| Crystal | Space group | Case | Method | Remark | Result |
|---|---|---|---|---|---|
| silicon carbide | P6$_{3}$mc | interstitial Na atom at the C-type core of the Frank partial of vacancy character, 4H polytype, b = 1/4[0001], u = ⟨11-20⟩, stacking-fault plane (0001), lowest-energy core model found, linear defect density 1 per 12.3 Å | HSE06 on r²SCAN geometries | the same calculation in r2SCAN missed its lab check in Si; the clean core has a lower form, which was corrected for; the core shifts or is rebuilt, so it depends on the defects' spacing | binding energy to the dislocation (positive = attractive) at a Fermi level 0.74 eV above the VBM 4.18 eV; binding energy to the dislocation (positive = attractive) at a Fermi level 2.27 eV above the VBM 4.83 eV |
| zinc oxide | P6$_{3}$mc | Cu substituting for Zn at an a-type threading edge dislocation (TED), Burgers vector 1/3⟨11-20⟩, line along [0001], glide plane (1-100), core structure: 8 ring, one defect per 10.4 Å of line | DFT (r2SCAN) | this method missed its lab check in Si | defect–dislocation binding energy for q = 0, positive for attraction 0.87 eV |
| indium phosphide | F-43m | substitutional O on the P site at the P-core 90° Shockley partial, Burgers vector 1/6⟨112⟩, line along ⟨110⟩, glide plane (111), core structure: glide set, with the double-period reconstruction, one defect per 16.7 Å of line | HSE06 on r²SCAN geometries | the same calculation in r2SCAN missed its lab check in Si; includes the potential of a charged line, which depends on the cell | binding energy to the dislocation (positive = attractive) at a Fermi level 0.55 eV above the VBM 0.87 eV; binding energy to the dislocation (positive = attractive) at a Fermi level 1.35 eV above the VBM 2.26 eV |
| gallium antimonide | F-43m | substitutional O on the Sb site at the Sb-core 30° Shockley partial, Burgers vector 1/6⟨112⟩, line along ⟨110⟩, glide plane (111), core structure: glide set, with its core atoms paired along the line, one defect per 17.3 Å of line | DFT (r2SCAN) | this method missed its lab check in Si; includes the potential of a charged line, which depends on the cell | defect–dislocation binding energy for q = -1, positive for attraction 1.44 eV |